With DFT-PBEsol, we obtain for Mg_{Ti} (14-fold site) in Ti₃VCo₄ (No. 123) (1 in every 12 substituted) an electronic DOS in a window of about ±0.4 eV centered on the Fermi energy of 1.082 states/eV per atom, a spin polarization ratio near the Fermi energy of 23.54 % and a maximum spin magnetic moment on a single atom of 1.086 μ_B.
With MVS, we obtain for Li substituting for Al in Pt2CuAl (P4/mmm) (12.5% Li) an electronic DOS in a window of about ±0.4 eV centered on the Fermi energy of 0.231 states/eV per atom.
Calculations on Sc_{Hf} in Hf₂Ni₃Cu₄ (No. 12) (1 in every 8 substituted) with hybrid DFT (HSE06) yield an electronic DOS in a window of about ±0.4 eV centered on the Fermi energy of 0.347 states/eV per atom.
With optB88-vdW, we obtain for Nb_{Zr} (13-fold site) in Zr₆ZnN (No. 2) (1 in every 18 substituted) an electronic DOS in a window of about ±0.4 eV centered on the Fermi energy of 0.874 states/eV per atom.
Calculations on Ta substituting for Ca in Sr2CaAu2 (P4/mbm) (1 in 6) with r2SCAN+SOC yield an electronic DOS in a window of about ±0.4 eV centered on the Fermi energy of 0.650 states/eV per atom.
Calculations on Hᵢ (q = 0) in ScMnFe₂C (No. 123) (40-atom supercell) with hybrid DFT (HSE06) yield an electronic DOS in a window of about ±0.4 eV centered on the Fermi energy of 0.329 states/eV per atom, a spin polarization ratio near the Fermi energy of -19.87 %, a total spin magnetic moment of the cell of 34.71 μ_B and a maximum spin magnetic moment on a single atom of 3.164 μ_B.
With DFT (LDA), we obtain for Ag₂Cu₇Al₃ (No. 44) an electronic DOS in a window of about ±0.4 eV centered on the Fermi energy of 0.277 states/eV per atom.
With DFT (r2SCAN), we obtain for Zr_{Hf} (q = 0) in Hf₂ZrC₂N (No. 164) (24-atom supercell) an electronic DOS in a window of about ±0.4 eV centered on the Fermi energy of 0.152 states/eV per atom.